Simulation summary

formula; symmetry; functional; formation energy [eV atom⁻¹]; observed
LiNbTeO6; P3; vdW-DF-cx; -1.84; -
orthorhombic Li₂MgSiS₄; Pnma; r²SCAN; -1.32; -
monoclinic InNbOF₄; P2₁/c; r2SCAN+rVV10; -2.88; -
CaTl2P2; P63/mmc; r²SCAN; -0.46; -
rhombohedral sodium azide; -; r2SCAN+rVV10; -0.17; formation enthalpy 21.7 kJ/mol (298.15 K)
monoclinic Na₂S₄O₆·2H₂O; C2; r²SCAN; -1.29; Na2S4O6(H2O)2 (phase not stated): formation enthalpy -550 kcal/mol (298 K)
tetragonal BaBiI; P4/nmm; r2SCAN+rVV10; -1.49; -
LiBiSb2; P-3m1; PBEsol; -0.14; -
tetragonal CePtN; P4/nmm; r²SCAN; -1.22; -
orthorhombic Ga₂SnO₄; Ama2; r²SCAN; -1.82; -
cubic ScO (scandium(II) oxide); Pm3̄m; r²SCAN; -2.77; -
Li2CuNbSe4; P-42m; r²SCAN; -0.98; -
SnPO3F; Cc; PBEsol; -2.10; -
hexagonal SrAs; P6̄2m; r2SCAN+rVV10; -1.30; -
tetragonal Ba₄Nb₇O₁₅; P4/mmm; r²SCAN; -2.93; -
cubic Mg₃SnO; Pm3̄m; r2SCAN+rVV10; -1.17; -